At the HSEsol level, Mn15Si26 (I-42d, tetragonal) shows a ΔHf of -0.04 eV atom⁻¹.
According to HSE06+D3, Ruddlesden–Popper Ti2Sr3O7 has a ΔHf of -3.34 eV atom⁻¹.
At the optB88-vdW level, inverse spinel TiFe2O4 (Imma, orthorhombic) shows a ΔHf of -2.08 eV atom⁻¹. As measured, TiFe2O4 (ulvospinel, Fd-3m) has a formation enthalpy of -1488.5 kJ/mol (298 K).
At the PBE+D3 level, CrOCl (Pmmn) shows a ΔHf of -1.62 eV atom⁻¹. In experiments on it, the formation enthalpy is -139 kcal/mol.